Calculated properties

RbCu₂TaS₄ (Ama2, #40); AMSET without the carriers' screening of phonons (r2SCAN's bands fitted to HSE06's, with spin-orbit coupling); share of polar phonons in the pure crystal's scattering of electrons at 600 K 96 %; ratio of the best axis's peak power factor with electrons at 600 K by AMSET to the worst axis's at that doping 13.5; peak power factor with electrons at 600 K by AMSET along the best axis 3.2 μW/(cm K²); conductivity with 10¹⁹ electrons per cm³ at 600 K by AMSET 1 S/cm; mobility with 10¹⁹ electrons per cm³ at 600 K by AMSET 1 cm²/(V s)
Cs₂PtS₂ (Immm, #71); AMSET without the carriers' screening of phonons (r2SCAN's bands fitted to HSE06's, with spin-orbit coupling); share of polar phonons in the pure crystal's scattering of electrons at 600 K 90 %; ratio of the best axis's peak power factor with electrons at 600 K by AMSET to the worst axis's at that doping 8.9; peak power factor with electrons at 600 K by AMSET along the best axis 22.7 μW/(cm K²); conductivity with 10¹⁹ electrons per cm³ at 600 K by AMSET 3 S/cm; mobility with 10¹⁹ electrons per cm³ at 600 K by AMSET 2 cm²/(V s)
zincblende BePo; AMSET without the carriers' screening of phonons (r2SCAN's bands fitted to HSE06's, with spin-orbit coupling); share of polar phonons in the pure crystal's scattering of electrons at 600 K 74 %; ratio of the best axis's peak power factor with electrons at 600 K by AMSET to the worst axis's at that doping 1.0; peak power factor with electrons at 600 K by AMSET along the best axis 36.7 μW/(cm K²); conductivity with 10¹⁹ electrons per cm³ at 600 K by AMSET 135 S/cm; mobility with 10¹⁹ electrons per cm³ at 600 K by AMSET 84 cm²/(V s)
Al2GeTe (I-42d); AMSET without the carriers' screening of phonons (r2SCAN's bands fitted to HSE06's, with spin-orbit coupling); share of polar phonons in the pure crystal's scattering of electrons at 600 K 89 %; ratio of the best axis's peak power factor with electrons at 600 K by AMSET to the worst axis's at that doping 1.7; peak power factor with electrons at 600 K by AMSET along the best axis 36.9 μW/(cm K²); conductivity with 10¹⁹ electrons per cm³ at 600 K by AMSET 98 S/cm; mobility with 10¹⁹ electrons per cm³ at 600 K by AMSET 61 cm²/(V s)
RbF·H2O (Pnma); AMSET without the carriers' screening of phonons (r2SCAN's bands fitted to HSE06's, with spin-orbit coupling); share of polar phonons in the pure crystal's scattering of electrons at 600 K 98 %; ratio of the best axis's peak power factor with electrons at 600 K by AMSET to the worst axis's at that doping 1.1; peak power factor with electrons at 600 K by AMSET along the best axis 0.9 μW/(cm K²); conductivity with 10¹⁹ electrons per cm³ at 600 K by AMSET 5 S/cm; mobility with 10¹⁹ electrons per cm³ at 600 K by AMSET 3 cm²/(V s)
OsSbTe (P2₁/c, #14); AMSET without the carriers' screening of phonons (r2SCAN's bands fitted to HSE06's, with spin-orbit coupling); share of polar phonons in the pure crystal's scattering of electrons at 600 K 78 %; ratio of the best axis's peak power factor with electrons at 600 K by AMSET to the worst axis's at that doping 1.8; peak power factor with electrons at 600 K by AMSET along the best axis 29.2 μW/(cm K²); conductivity with 10¹⁹ electrons per cm³ at 600 K by AMSET 12 S/cm; mobility with 10¹⁹ electrons per cm³ at 600 K by AMSET 7 cm²/(V s)
LiGeSbTe₃ (P3m1, #156); AMSET without the carriers' screening of phonons (r2SCAN's bands fitted to HSE06's, with spin-orbit coupling); share of polar phonons in the pure crystal's scattering of electrons at 600 K 92 %; ratio of the best axis's peak power factor with electrons at 600 K by AMSET to the worst axis's at that doping 2.5; peak power factor with electrons at 600 K by AMSET along the best axis 23.8 μW/(cm K²); conductivity with 10¹⁹ electrons per cm³ at 600 K by AMSET 66 S/cm; mobility with 10¹⁹ electrons per cm³ at 600 K by AMSET 41 cm²/(V s)
SrLa2Te4 (I-42d); AMSET without the carriers' screening of phonons (r2SCAN's bands fitted to HSE06's, with spin-orbit coupling); share of polar phonons in the pure crystal's scattering of electrons at 600 K 99 %; ratio of the best axis's peak power factor with electrons at 600 K by AMSET to the worst axis's at that doping 1.5; peak power factor with electrons at 600 K by AMSET along the best axis 15.8 μW/(cm K²); conductivity with 10¹⁹ electrons per cm³ at 600 K by AMSET 21 S/cm; mobility with 10¹⁹ electrons per cm³ at 600 K by AMSET 13 cm²/(V s)